DFT results

Compound, Space group, Case, Theory, Formation energy [eV]
SrTi2Nb2O6, P4/mmm, "neutral O vacancy, O-rich", r2SCAN meta-GGA, 5.53
LaAgTe2, P2/m, "neutral vacancy on the silver sublattice (V_Ag), at the Ag-rich extreme", r²SCAN+rVV10, 0.85
AgZn6InTe8, P-42m, "neutral vacancy on the silver sublattice (V_Ag), at the Ag-rich extreme", r²SCAN+rVV10, 0.54
Pt2SeS, P-4m2, "neutral Pt vacancy, Pt-rich", r2SCAN meta-GGA, 1.94
PdSn3, Cmce, "neutral vacancy on the tin sublattice (V_Sn), at the Sn-rich extreme", r2SCAN meta-GGA, 0.48
ordered Mg0.5Cd0.5Se, Pna21, "neutral vacancy on the selenium sublattice (V_Se), at the Se-rich extreme", r²SCAN+rVV10, 3.43
Li6Mn9O20, P-1, "neutral vacancy on the oxygen sublattice (V_O), at the O-rich extreme", r²SCAN+U, 2.53
Sr3Ga3N5, P-1, "neutral vacancy on the nitrogen sublattice (V_N), at the N-rich extreme", r2SCAN meta-GGA, 2.55
InGeSe3, P-31m, "neutral Se vacancy, Se-rich", HSE06+D3, 1.72
CaThN2, R-3m, "neutral vacancy on the nitrogen sublattice (V_N), at the N-rich extreme", r2SCAN meta-GGA, 3.80
CuInGeS4, I-4, "neutral S vacancy, S-rich", r2SCAN meta-GGA, 1.83
Ga2TeS2, I41md, "neutral vacancy on the sulfur sublattice (V_S), at the S-rich extreme", r2SCAN meta-GGA, 2.64
Ni2InSbO6, R3, "neutral vacancy on the oxygen sublattice (V_O), at the O-rich extreme", r2SCAN meta-GGA, 3.73
SrGaP, Pnma, "neutral vacancy on the gallium sublattice (V_Ga), at the Ga-rich extreme", r2SCAN meta-GGA, 0.97
GdYO2, P63/mmc, "neutral O vacancy, O-rich", r2SCAN meta-GGA, 6.86
BiMg2O4, Pmna, "neutral vacancy on the bismuth sublattice (V_Bi), at the Bi-rich extreme", r2SCAN meta-GGA, 3.36